DFT results

- ditungsten boride (#140): DFT-PBEsol near-Fermi-level density of states (DOS, window half-width ≈ 0.4 eV) 0.543 states/eV per atom
- SnHfSe4 (#2): revTPSS near-Fermi-level density of states (DOS, window half-width ≈ 0.4 eV) 0.268 states/eV per atom